First-principles data

1. Na2ThF6 [P321], (10-10) surface, 5.2 Å film: HSE06 calculated electronic band gap 8.10 eV
2. MgZn5SeTe5 [#156], Au incorporated on the Mg sublattice, 1 out of 4: HSE06 ΔE_sub 3.53 eV